* two-step (AB) thermal ALD of Ir on single-crystal Ir(111), A = IrCl(CO)3, B = HCOOH, doses: 10 Pa for 2 s then 100 Pa for 10 s, with 5 s purges: a mean-field microkinetic model on r²SCAN+rVV10//rev-vdW-DF2 (worse than guessing on published processes) (remark: this model missed its lab check; the model has no sink for the precursor's carbon, so any that stays limits growth; self-limited growth) net Ir loading per cycle at T = 200 °C 9.9 atoms/nm², net Ir loading per cycle at T = 300 °C 12 atoms/nm²